Simulation summary

When double perovskite La2CrFeO6 (R-3) (+3% uniaxial strain along [1-100]) is calculated with MACE-MPA-0+D3(BJ) (machine-learned potential), the strain energy per atom is 6.304 meV/atom and the σ_uniaxial (tensile > 0) is 6.005 GPa.
We ran WC on LaYAl₂O₆ (I-42m) and found that its CBM effective mass is 0.65 m0.
When ordered Ga₀.₄Al₀.₆ (C2/m) (-3.6% biaxial strain parallel to (001)) is calculated with DFT (PBE) (remark: doubtful), the strain energy per atom is 11.26 meV/atom.
When PbSi₂CGe₂ (Imm2) (keeping the SnSi₂CGe₂ lattice) is calculated with DFT-LDA, the calculated band gap is 0.00 eV.
We ran r²SCAN+D3(BJ)-ATM on ordered Ga₀.₂₅Al₀.₇₅As (Amm2) (remark: without LO-TO splitting) and found that its highest optical phonon frequency at Γ is 391 cm⁻¹.
We ran rev-vdW-DF2 on CrZn₃Tl₂Se₄ (P-4m2) and found that its formation energy is -0.25 eV per atom.
When TiMo6Al (Pm-3) (+1.5% uniaxial strain along [111]) is calculated with DFT (PBE), the volume is 15.7 Å3/atom.
When Al2SeS (Pmn21) is calculated with DFT (PBE), the formation energy is -0.73 eV per atom.
We ran r2SCAN meta-GGA on NbZr₃O₈ (I4/mmm) (at 4.5 gigapascals) and found that its volume is 10.6 Å3/atom.
When tetragonal cesium superoxide (I4/mmm) is calculated with DFT-LDA, the lowest ω_opt(Γ) (< 0 if imaginary) is 153.9 cm⁻¹.
We ran r2SCAN meta-GGA on Ba₃Sn₂TiO₉ (P4/mmm) (-1.6% biaxial strain parallel to (100)) and found that its calculated band gap is 2.30 eV.
When Ti₈C₅ (R-3m) is calculated with r²SCAN+D3(BJ)-ATM, the DOS within ~0.4 eV of EF is 0.469 states/eV per atom.